Simulation summary

compound  space group  method  remark  mean high-frequency relative permittivity  isotropically averaged refractive index n(λ → ∞)
ordered Cs0.25Rb0.75Te  Pm  DFT-PBEsol  doubtful  6.548  2.559